Simulation summary

With r²SCAN on HSE06 geometries, we obtain for a Rh_Si center in 4H-SiC (4H polytype, charge -1, spin 1, on the hexagonal site of Si, about Cs symmetry, nucleus: C with 4 Si at 1.87 to 1.89 Å, 4.77 Å from the atom with the most spin, mean of 4 alike) (remark: the ground state is unsure; in a test radical the isotropic part was over 25% off the all-electron value) an isotropic ¹³C hyperfine coupling constant of 8.17 MHz and a b(¹³C) (where A∥ = a + 2b) of 0.92 MHz.